Calculated properties

With PBEsol, we obtain for double perovskite NaLa2TaO6 (sheared by +4.5% between the [010] and [001] axes) (remark: doubtful) a hole mass (harmonic mean over directions) of 2.951 m_e.
Calculations on Sr2P2O2Se3 in C2/m with r2SCAN yield a hole mass (harmonic mean over directions) of 0.268 m_e.
With PBEsol, we obtain for Ag2MgSiS2Se2 in C2 (remark: doubtful) a hole mass (harmonic mean over directions) of 0.900 m_e.
With vdW-DF2, we obtain for C18H12N4 in P-1 (+3% isotropic strain within the (001) plane) (remark: doubtful) a hole mass (harmonic mean over directions) of 1.207 m_e.
With rev-vdW-DF2, we obtain for Bi3SbSTe5 in R3m a hole mass (harmonic mean over directions) of 0.196 m_e.
Calculations on InAl5P6 in C222 with r2SCAN+D3(BJ) yield a hole mass (harmonic mean over directions) of 0.358 m_e.
With vdW-DF-C09, we obtain for SnGeO4 in Cmmm (-1.2% isotropic strain within the (100) plane) a hole mass (harmonic mean over directions) of 1.341 m_e.
Calculations on SnS in P21/m (+1% biaxial strain in the (001) plane) with rSCAN yield a hole mass (harmonic mean over directions) of 0.184 m_e. Experiment gives unstrained SnS (orthorhombic, Pnma) a hole mass of 0.95 m_e (density-of-states).
Calculations on CaZnAsI in R-3m (sheared by +5.4% between the [1-100] and [0001] axes) with r2SCAN+D4 yield a hole mass (harmonic mean over directions) of 0.320 m_e.
With PBEsol, we obtain for wurtzite GaP (under an applied pressure of 2 GPa) a hole mass (harmonic mean over directions) of 0.270 m_e. Experimentally, GaP (F-43m) at ambient pressure has a hole mass of 0.6 m_e (weighted average).
With PBEsol, we obtain for monoclinic AgCNS (remark: doubtful: it relaxed to a cell whose proportions differ from the given one's by over 8%) a hole mass (harmonic mean over directions) of 1.055 m_e.
Calculations on Tl2ZnS2 in Ibam with PBEsol yield a hole mass (harmonic mean over directions) of 0.773 m_e.
Calculations on C18H8B2N4O4 in P-1 (under an applied pressure of 3 GPa) with HSEsol (remark: doubtful) yield a hole mass (harmonic mean over directions) of 0.849 m_e.
With r2SCAN, we obtain for Ca2GeSb2 in Cmc21 a hole mass (harmonic mean over directions) of 0.264 m_e.
Calculations on Mg5Zn2Se3Te4 in R3m with PBEsol yield a hole mass (harmonic mean over directions) of 0.382 m_e.
With PBEsol, we obtain for NaHSe in P21/m (sheared by +1.5% between the [001] and [010] axes) a hole mass (harmonic mean over directions) of 0.564 m_e, an energy relative to the unstrained cell of 0.066 meV/atom and a shear stress of 0.076 GPa.
Calculations on KNbO3 in P4mm (-2% isotropic strain within the (110) plane) with PBEsol (remark: doubtful) yield a hole mass (harmonic mean over directions) of 1.430 m_e.
With LDA, we obtain for CdH2 in Pbcn a hole mass (harmonic mean over directions) of 0.356 m_e.
With PBEsol+D3(BJ), we obtain for Ge2H8N2 in P21/c (remark: doubtful) a hole mass (harmonic mean over directions) of 2.860 m_e.
Calculations on AgReO4 in I41cd with rev-vdW-DF2 yield a hole mass (harmonic mean over directions) of 4.697 m_e.
With r2SCAN+D3(BJ), we obtain for InSe in C2/m (remark: doubtful: it relaxed to a cell whose proportions differ from the given one's by over 8%) a hole mass (harmonic mean over directions) of 0.316 m_e. As measured, InSe (γ, R3m) has a hole mass of 0.73 m_e (in the basal plane, photoluminescence).
With PBEsol, we obtain for Cd4ZnHgS6 in P1 a hole mass (harmonic mean over directions) of 0.245 m_e.
Calculations on W2Mo2SeTe7 in P3m1 (+2% uniaxial deformation along [1-100], cell otherwise fixed) with r2SCAN+rVV10 yield a hole mass (harmonic mean over directions) of 1.319 m_e, an energy relative to the unstrained cell of 4.041 meV/atom and a uniaxial stress, positive in tension of 2.621 GPa.
With PBEsol, we obtain for Cs2NaLi2Br5 in P1 (uniaxial strain ∥ [100]: +3%) a hole mass (harmonic mean over directions) of 1.722 m_e, an energy relative to the unstrained cell of 0.402 meV/atom and a uniaxial stress, positive in tension of 0.200 GPa.